Compound  Space group  Case  Theory  Strain-induced change in total energy [meV per atom]  Uniaxial stress σ (positive in tension) [GPa]
CdTl₄P₄Se  R3m, #160  uniaxial [1-100] strain of +3.6%  PBEsol  6.832  2.264